{"compound": "ZrTi2AgN", "space_group": "P4/mmm", "system": "+1% uniaxial strain along [110]", "method": "PBEsol+DMFT", "largest long-lived d-shell local moment in the paramagnetic state [Bohr magnetons]": 0.287, "largest instantaneous d-shell magnetic moment [Bohr magnetons]": 1.614, "QP mass enhancement": 1.316}
{"compound": "Ca2NBr", "space_group": "R-3m", "method": "PET-OMAD-S (machine-learned potential)", "B_0 [GPa]": 58}
{"compound": "LaCu2Ga3", "space_group": "P6/mmm", "method": "PET-OMat-S (machine-learned potential)", "lowest optical phonon frequency at Γ (imaginary shown as negative) [cm⁻¹]": 71.01}
{"compound": "CsLuSeTe", "space_group": "R3m", "method": "PBEsol", "Debye characteristic temperature from elastic data [K]": 187.3}
{"compound": "Mg3BeP2O", "space_group": "P4/mmm", "method": "GW (G0W0@HSE06)", "calculated E_g^dir [eV]": 1.305}
{"compound": "Cs3AsO4", "space_group": "P6_3", "method": "SevenNet-0 (machine-learned potential)", "second-order elastic constant C44 [GPa]": 6.84, "Poisson's ratio (Voigt–Reuss–Hill average)": 0.335, "polycrystalline longitudinal sound velocity [km/s]": 2.078, "S-wave velocity of the polycrystalline material [km/s]": 1.036, "Debye characteristic temperature from elastic data [K]": 110.0}
{"compound": "ZrNb3C4", "space_group": "Cmmm", "method": "r2SCAN", "volume [A^3/atom]": 11.6}
{"compound": "TaZr3CN3", "space_group": "P4mm", "method": "HSE06", "calculated energy band gap [eV]": 0.00}